We ran optB88-vdW//rev-vdW-DF2 on the reaction Ru(Me-amd)2(CO)2* → Ru(Me-amd)(CO)2* + Me-amd* on Ru(0001) precovered with 5.0 O per nm² (1.59 nm² cell, Me-amd: N,N'-dimethylacetamidinate) (remark: the same calculation in rev-vdW-DF2 missed its lab check on clean surfaces' barriers; the clean surface was searched harder than the layer) and found that its transition-state energy relative to that on the clean surface, both referenced to the gas phase is 1.11 eV. When *HCOOH → *CHOH + *O on (CH3)3CN*-precovered Mo(110), 1.7 (CH3)3CN* nm⁻² (1.75 nm² of surface per periodic cell) is calculated with RPBE//rev-vdW-DF2 (remark: the clean surface's cell may differ in width), the transition-state energy relative to that on the clean surface, both referenced to the gas phase is 0.05 eV. We ran r2SCAN+rVV10//rev-vdW-DF2 on HCOOH(ads) → HCO(ads) + OH(ads) on Ir(111) at an acac precoverage of 3.1 nm⁻² (1.61 nm² cell, acac: acetylacetonate) (remark: the same calculation in rev-vdW-DF2 missed its lab check on clean surfaces' barriers; the layer has a lower arrangement that the search missed; counts from the reactant's rearranged layer; the top may be too high, as its layer is in a higher form than the reactant's; the search may have missed a lower arrangement of the layer; it binds differently on the clean surface; the clean surface's cell may differ in width) and found that its transition-state energy relative to that on the clean surface, both referenced to the gas phase is 0.46 eV.